Calculated properties

Q: What does GGA-PBE give for HgZnTe2 (P-4m2) (-1.5% biaxial strain in the (110) plane)?
A: The average volume per atom is 32.6 Å³/atom.

Task: estimate the LDA result for Zr$_{2}$Fe$_{3}$Ga (P6$_{3}$/mmc) (+2.4% biaxial strain in the (10-10) plane).
Answer: magnetization M 0.59 μ_B/atom

Q: What does LDA give for RbFePBr (Cc) (+3% uniaxial strain along [001], other dimensions held) (remark: doubtful)?
A: The mean density of states in a window of roughly ±0.2 eV centred on E$_{F}$ is 0.663 states/eV per atom.

Task: estimate the PBE0@PBE result for Cs$_{2}$AgLaCl$_{6}$ (Fm-3m).
Answer: calculated VBM–CBM gap 6.04 eV

Q: What does GGA-PBEsol give for a two-dimensional structure of GaAsSe$_{2}$Te (on the lattice of ScAsSe2Te) (remark: doubtful)?
A: The electron affinity is 5.35 eV.

Q: What does GGA-PBE give for palladium oxide (Fm-3m)?
A: The calculated VBM–CBM gap is 0.00 eV.
As measured, PdO (P42/mmc) has a band gap of 1.0 eV.

Task: estimate the GGA-PBE result for antiperovskite Ca3SnO (Pm-3m) (+2.25% uniaxial strain along [001]).
Answer: total energy per atom referenced to zero strain 2.934 meV/atom and uniaxial stress (+ tensile, − compressive) 1.958 GPa

Q: What does r2SCAN+D3(BJ) give for ScB$_{7}$P$_{8}$ (Pmm2)?
A: The average volume per atom is 16.6 Å³/atom.

Q: What does GGA-PBEsol give for Co$_{3}$Zn$_{2}$O$_{8}$ (P6$_{3}$mc) (+0.5% biaxial strain in the (0001) plane)?
A: The largest on-site spin moment is 0.608 μB, the total energy per atom referenced to zero strain is 0.355 meV/atom and the average in-plane stress (tensile positive) is 1.718 GPa.

Q: What does PW91 give for Li$_{2}$PdO$_{2}$ (Immm)?
A: The calculated VBM–CBM gap is 1.15 eV.

Task: estimate the GGA-PBEsol result for CoFe (Pmm2).
Answer: ΔH$_{f}$ 0.01 eV/atom

Q: What does PET-OMat-S (machine-learned potential) give for Ni$_{3}$Ag$_{3}$In$_{2}$ (Pm)?
A: The G$_{H}$ is 28.03 GPa and the Young's modulus E in the Hill approximation is 77.46 GPa.

Task: estimate the GGA-PBEsol result for CdZn5S6 (R3m).
Answer: average volume per atom 20.1 Å³/atom

Q: What does PW91 give for Al$_{3}$P$_{2}$As (P3m1) (-3.6% biaxial strain in the (0001) plane, other dimensions held)?
A: The total energy per atom referenced to zero strain is 36.62 meV/atom and the average in-plane stress (tensile positive) is -8.076 GPa.

Task: estimate the Stillinger-Weber (force field) result for Hg$_{4}$S$_{2}$SeTe (P1) (Cm order with 54% unlike pairs).
Answer: average volume per atom 27.8 Å³/atom

Q: What does GGA-PBEsol give for Zn$_{3}$SSe$_{2}$ (Cmc2$_{1}$) (-1.5% biaxial strain in the (100) plane)?
A: The hole effective mass (harmonic mean over directions) is 0.339 m₀, the total energy per atom referenced to zero strain is 4.008 meV/atom and the average in-plane stress (tensile positive) is -1.768 GPa.

Task: estimate the PET-OMat-S (machine-learned potential) result for PdNi$_{3}$Si$_{4}$ (Pm) (+1.5% biaxial strain in the (001) plane).
Answer: total energy per atom referenced to zero strain 3.788 meV/atom and average in-plane stress (tensile positive) 3.132 GPa

Q: What does r²SCAN give for Ga4PAs3 (Amm2) (+3% biaxial strain in the (001) plane, other dimensions held)?
A: The electron effective mass m* is 0.05 m₀.
As measured, GaP0.25As0.75 (alloy, F-43m) has an electron mass of 0.15 m_e (5.7e+18 carriers per cm³, 300 K, n-type, reflectivity and Faraday rotation).

Q: What does PBE+D3 give for MgGa$_{2}$N$_{2}$ (R-3m)?
A: The electron effective mass m* is 0.16 m₀.

Task: estimate the GGA-PBE result for HfZrTi2N4 (Pmmm) (-0.8% biaxial strain in the (010) plane).
Answer: average volume per atom 10.8 Å³/atom

Task: estimate the GGA-PBEsol result for AuCu$_{5}$Sn$_{6}$ (P-3m1) (+1.5% uniaxial strain along [0001], other dimensions held).
Answer: mean density of states in a window of roughly ±0.4 eV centred on E$_{F}$ 0.327 states/eV per atom, total energy per atom referenced to zero strain 1.839 meV/atom and uniaxial stress (+ tensile, − compressive) 2.359 GPa

Task: estimate the GGA-PBE result for ordered Mg$_{0.5}$Zn$_{0.5}$O (P-4m2) (-1.2% biaxial strain in the (100) plane).
Answer: total energy per atom referenced to zero strain 2.513 meV/atom and average in-plane stress (tensile positive) -2.530 GPa

Q: What does PET-OMat-S (machine-learned potential) give for Fe7CoMnNi5 (P4mm)?
A: The lowest ω$_{opt}$(Γ) (< 0 if imaginary) is 48.11 cm-1.

Task: estimate the r²SCAN result for FeCo$_{2}$Ni (P4/mmm).
Answer: mean density of states in a window of roughly ±0.2 eV centred on E$_{F}$ 1.049 states/eV per atom, average Fermi velocity 2.729 10⁵ m/s, spin polarization near the Fermi level -77.56 % and largest on-site spin moment 2.801 μB